DFT results

DFT (PBEsol) predicts that the (0001) surface plane of Pr2O3 (space group No. 164) (5.9 Å film) has a surface energy of 0.80 J/m2. DFT (PBE) predicts that a slab cut parallel to the (110) plane of CdSe (about 13 Å thick, with Te for the outermost Se) has an electron affinity of 4.38 eV. r2SCAN meta-GGA predicts that the (010) surface plane of NbYO4 (space group No. 44) (9.9 Å film) has a mean distance to the nearest neighbour of 1.938 Å, a distance between the film's outermost nuclei of 9.220 Å and a shortest distance between two atoms of 1.712 Å. rev-vdW-DF2 gives MoCr2S6 (space group No. 12) a density of states within about 0.2 eV of the Fermi level of 0.530 states/eV per atom, a spin polarisation near the Fermi level of 35.01 % and a largest spin moment on one atom of 1.400 μB. r2SCAN meta-GGA gives the (11-20) surface plane of θ-TaN (8.8 Å film) (remark: doubtful: it includes the strain energy of another functional's geometry) a surface energy of 3.47 J/m2. r2SCAN meta-GGA predicts that aluminum replacing silicon (AlSi) (8-fold site) in ordered RuGe0.2Si0.8 (space group No. 166) (25% Al) has a density of states within about 0.4 eV of the Fermi level of 0.181 states/eV per atom. DFT-LDA gives the (010) surface of FeCoNi (space group Imm2) (7.0 Å film) a magnetic moment of 1.55 μB/atom. DFT-LDA predicts that ZrTiN2Cl2 (space group Pmm2) has a volume of 17.1 Å³/atom. DFT (PBEsol) predicts that a neutral Si vacancy (site 1 of 7) in SnSi7 (space group P3m1) (32-atom cell) has a density of states within about 0.4 eV of the Fermi level of 0.169 states/eV per atom. SevenNet-0 (machine-learned potential) predicts that B2 AlPd (space group No. 221) has a volume of 14.6 Å³/atom. EAM (force field) predicts that the (11-20) surface plane of AgCo (space group No. 166) (8.1 Å film) has a surface energy of 1.31 J/m2. PBE+D3(BJ) gives a neutral aluminum antisite on the gallium site (AlGa) in AlGaInAs3 (space group No. 156) (24-atom cell, from the pure elements) a formation energy of -0.22 eV. r2SCAN+rVV10 gives a 2D form of ReTaS4 (space group No. 6) (1 layer) an ionization potential of 5.90 eV. DFT-LDA predicts that lead replacing indium (PbIn) in InSc2N3 (space group No. 164) (under +3% of biaxial strain in the (0001) plane ({111} on the underlying cubic axes), 1 in 4) has a substitution energy of 2.41 eV. DFT (PBEsol) gives the (010) surface plane of ordered Ta0.5Nb0.5Sb (space group No. 44) (7.4 Å film) a surface energy of 1.90 J/m2. DFT (PBEsol) predicts that the (11-20) surface plane of B2NP (space group No. 160) (8.7 Å film) has an electron affinity of 4.71 eV. PBE+D3(BJ) predicts that a 2D form of InTe (space group No. 187) (2 layers) has an electron affinity of 4.02 eV. DFT (PBE) gives the (110) surface plane of AlSc2Mg (space group No. 225) (4.9 Å film) a work function of 3.92 eV. DFT-LDA gives lead replacing gallium (PbGa) (next to 1 Al and 3 Se) in a sheet of Ga2Al4Te3Se3 (25% Pb) (remark: doubtful) a net spin moment of the cell of 0.000 μB and a largest spin moment on one atom of 0.000 μB. PBE0 predicts that Al3P2As (space group P3m1) has a calculated widest gap near the Fermi level of 2.784 eV and a calculated gap between filled and empty levels of 2.784 eV. r2SCAN meta-GGA gives the (100) surface plane of B3NP2 (space group No. 44) (7.5 Å film) a mean distance to the nearest neighbour of 1.666 Å, a distance between the film's outermost nuclei of 6.419 Å and a shortest distance between two atoms of 1.448 Å. DFT (PBE) predicts that a neutral Y vacancy (next to 3 Ge) in Y10Ge3Si3 (space group P-62m) (32-atom cell) has a density of states within about 0.4 eV of the Fermi level of 0.685 states/eV per atom. RPBE gives the (0001) surface plane of CdAg3 (space group No. 194) (4.8 Å film) a work function of 4.19 eV. PET-OMat-S (machine-learned potential) gives RuCoIrNiSi8 (space group P2/m) a bulk modulus of 160 GPa.